DFT results

Compound; Symmetry; System; Functional; Remark; Calculated band-gap energy [eV]; lab value
tetragonal Li2BeSiTe4; I-42m; -; mBEEF; -; 1.37; -
trigonal Sn2PbBa3O9; P-3m1; -; r2SCAN+rVV10; -; 0.42; -
rhombohedral RbDySe2; R-3m; -; HISS; doubtful: the run may have ended in a false, metastable or unconverged electronic or spin state; 0.00; -
C13H16Ru; P-1; at 4 GPa; r2SCAN+rVV10; -; 3.34; -
triclinic Zr3S2Te2Se2; P1; P1 order with 60% unlike pairs; r2SCAN+D3(BJ); -; 0.34; -
BaCdTiSe4; P21/m; -1% biaxial strain in the (100) plane; HSE06; -; 2.26; -
monoclinic Ni3Li7; C2/m; -; LDA; -; 0.00; -
monoclinic TaAl2C2; C2/m; C2/m order; TASK; -; 0.00; -
tetragonal Ga2Ni2PtIrTi2; P-4m2; -; r2SCAN; -; 0.00; -
rhombohedral In4HgP4S; R3m; -; PBEsol; -; 0.32; -
tetragonal CuNa2Cl3; I4/mmm; -; TASK; -; 2.46; -
monoclinic bismuth orthotantalate (BiTaO4); P2/c; on the lattice of InTaO4; PBEsol; -; 2.42; unstrained BiTaO4 (phase not stated): band gap = 2.7 eV